First-principles data

Crystal, Case, Functional, Shortest Te-C distance (center to ligand) [Å], Longest Te-C distance (center to ligand) [Å], C-Te-C angle [degrees]
gaseous TeMePh⁺, "doublet, cation of: methyl(phenyl)tellurium", ωB97X-D3(BJ), 2.032, 2.097, 100